Simulation summary

LiEuB<sub>3</sub>S<sub>6</sub> (Cc) by r2SCAN shifted to the HSE06 gap => refractive index at long wavelengths 2.09, electronic permittivity 4.35, refractive index at 589 nm 2.21, birefringence at long wavelengths 0.293, birefringence at 589 nm 0.318, onset of direct absorption at 1 per μm 2.54 eV
NaScVCl<sub>6</sub> (P-31c) by r2SCAN+U shifted to the HSE06 gap => refractive index at long wavelengths 1.77, electronic permittivity 3.15, refractive index at 589 nm 1.81, birefringence at long wavelengths 0.042, birefringence at 589 nm 0.054, Abbe number 25
C<sub>13</sub>H<sub>13</sub>FO<sub>4</sub> (P2<sub>1</sub>) by r2SCAN+rVV10 shifted to the HSE06 gap => refractive index at long wavelengths 1.66, electronic permittivity 2.76, refractive index at 589 nm 1.68, birefringence at long wavelengths 0.049, birefringence at 589 nm 0.054, Abbe number 41
C<sub>8</sub>H<sub>10</sub>N<sub>6</sub>O<sub>2</sub> (P2<sub>1</sub>/c) by r2SCAN+rVV10 shifted to the HSE06 gap => refractive index at long wavelengths 1.79, electronic permittivity 3.21, refractive index at 589 nm 1.84, birefringence at long wavelengths 0.599, birefringence at 589 nm 0.685, Abbe number 21
KTlSiF<sub>6</sub> (P312) by r2SCAN shifted to the HSE06 gap => refractive index at long wavelengths 1.46, electronic permittivity 2.14, refractive index at 589 nm 1.48, birefringence at long wavelengths 0.008, birefringence at 589 nm 0.008, Abbe number 53
Ag<sub>6</sub>Br<sub>5</sub>Cl (P3m1) by r2SCAN+rVV10 shifted to the HSE06 gap => refractive index at long wavelengths 2.05, electronic permittivity 4.19, refractive index at 589 nm 2.15, birefringence at long wavelengths 0.082, birefringence at 589 nm 0.119, onset of direct absorption at 1 per μm 2.50 eV
Na<sub>2</sub>ZrPoO<sub>6</sub> (R-3) by r2SCAN shifted to the HSE06 gap => refractive index at long wavelengths 2.07, electronic permittivity 4.28, refractive index at 589 nm 2.17, birefringence at long wavelengths 0.007, birefringence at 589 nm 0.018, Abbe number 11
Hf<sub>3</sub>Ni<sub>4</sub>Bi<sub>2</sub>Sb<sub>2</sub> (I-42m) by r2SCAN shifted to the HSE06 gap => refractive index at long wavelengths 4.28, electronic permittivity 18.3, refractive index at 589 nm 5.09, birefringence at long wavelengths 0.102, birefringence at 589 nm 0.018, onset of direct absorption at 1 per μm 1.23 eV
Na<sub>3</sub>Cu<sub>2</sub>IrO<sub>6</sub> (C2/m) by r2SCAN shifted to the HSE06 gap => refractive index at long wavelengths 4.29, electronic permittivity 18.4, birefringence at long wavelengths 2.628, birefringence at 589 nm 1.508, onset of direct absorption at 1 per μm 0.50 eV, computed onset above band gap 0.09 eV
KNaTeF<sub>6</sub> (P312) by r2SCAN shifted to the HSE06 gap => refractive index at long wavelengths 1.53, electronic permittivity 2.33, refractive index at 589 nm 1.55, birefringence at long wavelengths 0.016, birefringence at 589 nm 0.013, Abbe number 28
Cs<sub>2</sub>EuI<sub>4</sub> (I4/mmm) by r2SCAN+rVV10 shifted to the HSE06 gap => refractive index at long wavelengths 1.71, electronic permittivity 2.92, refractive index at 589 nm 1.75, birefringence at long wavelengths 0.007, birefringence at 589 nm 0.016, Abbe number 22
TaFeOsGa (F-43m) by r2SCAN shifted to the HSE06 gap => refractive index at long wavelengths 4.42, electronic permittivity 19.5, refractive index at 589 nm 5.16, onset of direct absorption at 1 per μm 1.75 eV, computed onset above band gap 0.62 eV, onset of direct absorption at 10 per μm 2.14 eV
TlPuSe<sub>2</sub> (R-3m) by r2SCAN+rVV10 shifted to the HSE06 gap => refractive index at long wavelengths 2.60, electronic permittivity 6.78, refractive index at 589 nm 2.82, birefringence at long wavelengths 0.123, birefringence at 589 nm 0.256, onset of direct absorption at 1 per μm 2.49 eV
Sr7CaMnTi7O24 (R3m) by r2SCAN+U shifted to the HSE06 gap => refractive index at long wavelengths 2.22, electronic permittivity 4.93, refractive index at 589 nm 2.31, birefringence at long wavelengths 0.000, birefringence at 589 nm 0.000, Abbe number 18
Na<sub>2</sub>ErYSe<sub>4</sub> (P2/m) by r2SCAN+rVV10 shifted to the HSE06 gap => refractive index at long wavelengths 2.36, electronic permittivity 5.56, refractive index at 589 nm 2.51, birefringence at long wavelengths 0.125, birefringence at 589 nm 0.170, onset of direct absorption at 1 per μm 3.64 eV
Ce2Ti2SiO9 (C2/m) by r2SCAN+U shifted to the HSE06 gap => refractive index at long wavelengths 2.05, electronic permittivity 4.21, refractive index at 589 nm 2.18, birefringence at long wavelengths 0.080, birefringence at 589 nm 0.083, onset of direct absorption at 1 per μm 2.06 eV
C10H12I4N2Pb (P21/c) by r2SCAN+rVV10 shifted to the HSE06 gap => refractive index at long wavelengths 2.13, electronic permittivity 4.54, refractive index at 589 nm 2.30, birefringence at long wavelengths 0.068, birefringence at 589 nm 0.064, onset of direct absorption at 1 per μm 2.69 eV
Ca<sub>3</sub>Cr<sub>2</sub>O<sub>7</sub> (I4/mmm) by r2SCAN+U shifted to the HSE06 gap => refractive index at long wavelengths 2.37, electronic permittivity 5.59, refractive index at 589 nm 2.67, birefringence at long wavelengths 0.464, birefringence at 589 nm 0.929, onset of direct absorption at 1 per μm 2.58 eV
SrCuAlS<sub>3</sub> (P2<sub>1</sub>/m) by r2SCAN shifted to the HSE06 gap => refractive index at long wavelengths 2.42, electronic permittivity 5.87, refractive index at 589 nm 2.56, birefringence at long wavelengths 0.075, birefringence at 589 nm 0.117, onset of direct absorption at 1 per μm 2.37 eV
NaLa<sub>5</sub>S<sub>8</sub> (I-4) by r2SCAN shifted to the HSE06 gap => refractive index at long wavelengths 2.56, electronic permittivity 6.57, refractive index at 589 nm 2.74, birefringence at long wavelengths 0.025, birefringence at 589 nm 0.026, Abbe number 11
RbCrPuO<sub>6</sub> (P2<sub>1</sub>) by r2SCAN shifted to the HSE06 gap => refractive index at long wavelengths 1.83, electronic permittivity 3.37, refractive index at 589 nm 1.89, birefringence at long wavelengths 0.216, birefringence at 589 nm 0.228, Abbe number 17
LiPuO<sub>2</sub>(PO<sub>4</sub>) (P-1) by r2SCAN shifted to the HSE06 gap => refractive index at long wavelengths 1.83, electronic permittivity 3.35, refractive index at 589 nm 1.88, birefringence at long wavelengths 0.076, birefringence at 589 nm 0.064, Abbe number 19
NaIn<sub>2</sub>TiBr<sub>6</sub> (P-1) by r2SCAN+U+rVV10 shifted to the HSE06 gap => refractive index at long wavelengths 2.10, electronic permittivity 4.39, refractive index at 589 nm 2.22, birefringence at long wavelengths 0.057, birefringence at 589 nm 0.097, onset of direct absorption at 1 per μm 2.42 eV
Sr<sub>2</sub>MgPaS<sub>5</sub> (Cmc2<sub>1</sub>) by r2SCAN shifted to the HSE06 gap => refractive index at long wavelengths 2.21, electronic permittivity 4.90, refractive index at 589 nm 2.29, birefringence at long wavelengths 0.062, birefringence at 589 nm 0.107, onset of direct absorption at 1 per μm 1.95 eV
Ce<sub>2</sub>PuS<sub>6</sub> (Immm) by r2SCAN shifted to the HSE06 gap => refractive index at long wavelengths 3.25, electronic permittivity 10.5, refractive index at 589 nm 4.57, birefringence at long wavelengths 0.022, birefringence at 589 nm 0.311, onset of direct absorption at 1 per μm 1.70 eV
CeNiNpO6 (P-31c) by r2SCAN+U shifted to the HSE06 gap => refractive index at long wavelengths 2.29, electronic permittivity 5.26, refractive index at 589 nm 2.41, birefringence at long wavelengths 0.019, birefringence at 589 nm 0.011, Abbe number 13
Ca<sub>2</sub>GdOsO<sub>6</sub> (C2/m) by r2SCAN shifted to the HSE06 gap => refractive index at long wavelengths 2.16, electronic permittivity 4.65, refractive index at 589 nm 2.27, birefringence at long wavelengths 0.031, birefringence at 589 nm 0.074, onset of direct absorption at 1 per μm 2.80 eV
Li2Ca2IrO6 (C2/m) by r2SCAN shifted to the HSE06 gap => refractive index at long wavelengths 2.12, electronic permittivity 4.49, refractive index at 589 nm 2.35, birefringence at long wavelengths 0.163, birefringence at 589 nm 0.251, onset of direct absorption at 1 per μm 2.35 eV
CsPbTmBr<sub>6</sub> (P312) by r2SCAN+rVV10 shifted to the HSE06 gap => refractive index at long wavelengths 1.83, electronic permittivity 3.34, refractive index at 589 nm 1.88, birefringence at long wavelengths 0.040, birefringence at 589 nm 0.049, Abbe number 22
BaTeF<sub>6</sub> (C2/m) by r2SCAN shifted to the HSE06 gap+SOC => refractive index at long wavelengths 1.48, electronic permittivity 2.19, refractive index at 589 nm 1.50, birefringence at long wavelengths 0.000, birefringence at 589 nm 0.000, Abbe number 28
LaY3Sc4O12 (Pm) by r2SCAN shifted to the HSE06 gap => refractive index at long wavelengths 2.00, electronic permittivity 4.01, refractive index at 589 nm 2.04, birefringence at long wavelengths 0.046, birefringence at 589 nm 0.049, Abbe number 44
ScTaVO6 (P42nm) by r2SCAN+U shifted to the HSE06 gap => refractive index at long wavelengths 2.25, electronic permittivity 5.08, refractive index at 589 nm 2.35, birefringence at long wavelengths 0.025, birefringence at 589 nm 0.013, Abbe number 15